First-principles data

[LDA] antipolar orthorhombic Pbca Hf0.5Zr0.5O2 with a scandium cation fraction of 12.5% and a compensating oxygen-vacancy concentration of 3.12% of O sites, unstressed, disorder represented by a single Hf14Zr14Sc4O62 quasirandom cell (remark: not checked against measurements): theoretical energy gap (counting any defect levels) = 3.66 eV